MnHfV2O6 in P1, no. 1 was studied in r2SCAN+U, where its energy above the hull (EAH) equals 80 meV per atom, its crystallographic density Dx equals 6.48 g cm⁻³ and its formation enthalpy with spin-orbit coupling equals -2.782 eV/atom.